First-principles data

Ti6Co7Ga16 (space group Fm-3m)
functional: PBE
formation energy: -0.4 eV/atom

TaNb5CN5 (space group P3m1)
functional: PBEsol
formation energy: -1.1 eV/atom

tetragonal NbFePb2O6 (space group P4/mmm)
functional: PBE
formation energy: -1.7 eV/atom

monoclinic Al2In2YN5 (space group Cm)
functional: PET-OMAD-S+D3(BJ) (machine-learned potential)
formation energy: -0.9 eV/atom

tetragonal Al2InP3 (space group I-4m2)
functional: PBEsol
formation energy: -0.4 eV/atom

BiSb3Se6 (space group R3m)
functional: PET-OMat-S+D3(BJ) (machine-learned potential)
formation energy: -0.3 eV/atom

hexagonal GaBNSb (space group P-6m2)
functional: PBE+D3(BJ)
formation energy: 0.7 eV/atom

rhombohedral sodium tetrafluoroantimonate (space group R-3m)
functional: PBE
formation energy: -2.4 eV/atom